SevenNet-0 (machine-learned potential) predicts that HfNbMo (space group Imma) has a shear modulus (Hill average) of 25.96 GPa, a Young's modulus (Hill average) of 74.14 GPa, a Poisson's ratio (Hill average) of 0.428, a longitudinal speed of sound in a polycrystal of 4.427 km/s, a transverse speed of sound in a polycrystal of 1.570 km/s and an elastic Debye temperature of 198.0 K.